First-principles data

Calculations on the (001) surface of alpha-PbF2 (Pnma) (15.7 Å film) with CHGNet 0.3.0 (machine-learned potential) yield a surface energy of 0.16 J/m2. With HSE, we obtain for a (10-10)-oriented surface of 4H-SiC (P6_3mc, #186) (8.0 Å thick hydrogen-passivated film) an electron affinity of 1.89 eV. With r²SCAN, we obtain for ordered Ga2.5Al0.5N2P (P3m1, #156) (remark: doubtful: it includes the strain energy of another functional's geometry) an energy of formation of -0.48 eV/atom. Calculations on a (100)-oriented surface of TiSiGe (Fdd2, #43) (3.7 Å thick film) with LDA yield a density of states within about 0.2 eV of the Fermi level of 0.656 states/eV per atom. Calculations on S substituting for N (S(N)) (next to 4 Mo and 2 W) in ordered W0.5Mo0.5N (Pmm2, #25) (dopant: S, 12.5%) with GGA-PBE yield a lattice constant a of 2.929 Å, a lattice constant b of 2.924 Å, a lattice constant c of 5.055 Å, a mean distance from the doped site to its 6 nearest neighbours of 2.361 Å and a change in volume per atom of 5.079 %. With TPSS, we obtain for a neutral N vacancy (V(N)) (next to 2 Al and 4 Sc) in ordered Sc0.8Al0.2N (C2/m, #12) (30-site supercell, all Δμ = 0 relative to the elemental phases) (remark: doubtful: it includes the strain energy of another functional's geometry) a defect formation energy of 3.27 eV. Calculations on a sheet of hexagonal GaS (3-layer slab) with r2SCAN+D3(BJ) yield an electron affinity of 3.87 eV. Calculations on Ni substituting for Mn (Ni(Mn)) in cubic MnKF3 (site fraction 1/8) with GGA-PBE yield a net spin moment of the cell of 3 μB and a largest spin moment on one atom of 4.473 μB. With r²SCAN, we obtain for a sheet of CdI2-type NiO2 (2-layer slab) a calculated smallest direct gap of 1.625 eV. Calculations on Bi substituting for Zr in ZrTi2N3 (P-3m1) (1 in 4) with MACE-MPA-0 (machine-learned potential) yield a substitution energy of 7.54 eV. Calculations on ordered Cs0.5Li0.5AuS (C2/m, #12) with LDA (remark: doubtful: it includes the strain energy of another functional's geometry) yield an energy of mixing from CsLi3S2 and CsAu3S2 in the P-3m1 structure of -69.81 meV/atom. With GGA-PBEsol, we obtain for a (100)-oriented surface of CdKSb (P4/nmm, #129) (4.8 Å thick film) a surface energy of 0.36 J/m2.